When rhombohedral ordered Hf₀.₅Ti₀.₅NiSi (space group R3m) is calculated with DFT-PBEsol, the electron effective mass is 0.74 m₀. We ran PET-MAD-S 1.6 (machine-learned potential) on the (11-20) surface of LuCuSi (space group P63/mmc) (4.1 Å film) and found that its E_surf is 1.69 J/m^2. When rhombohedral PtSnTiS₆ (space group R3) is calculated with DFT (LDA), the calculated minimum direct band gap is 0.704 eV. We ran DFT-PBEsol on a (100) slab of orthorhombic Mn₂YPN (space group Cmcm) (7.1 Å film) and found that its net magnetic moment μ is 0.51 μB/atom. When a (101̄0) slab of hexagonal InPdTi (space group P6₃/mmc) (16.0 Å film) is calculated with DFT-PBEsol, the E_surf is 1.82 J/m^2. We ran MS-PBEl on a neutral vacant Te site in rhombohedral Hf₂BTe (space group R3̄m) (28-atom cell) and found that its electronic density of states near the Fermi level (within about 0.4 eV) is 0.411 states/eV per atom. When tetragonal Ga₂ZnTi₅ (space group I4/mmm) is calculated with DFT-r2SCAN, the electronic density of states near the Fermi level (within about 0.2 eV) is 0.879 states/eV per atom. When a neutral Ga-on-Al antisite (next to 1 P and 3 Sb) in GaAl4P2Sb3 (space group Imm2) (30-atom cell) is calculated with DFT-r2SCAN, the mean radial displacement of the defect's first coordination shell (positive outward) is -0.007 Å and the max. displacement of host atoms is 0.013 Å.